DFT results

According to r²SCAN+rVV10, GaEt3 adsorbed on bare Ru(0001) (coverage 0.99 per nm², intact) (remark: at best metastable, as a reacted form is lower in r2SCAN+rVV10) has a d_min(Ga_ads-Ru_surf) of 2.60 Å, a d_min(C_ads-Ru_surf) of 2.56 Å, a largest change in d(Ga–C) from the free to the adsorbed molecule of 0.059 Å and a largest change in d(C–H) from the free to the adsorbed molecule of 0.032 Å.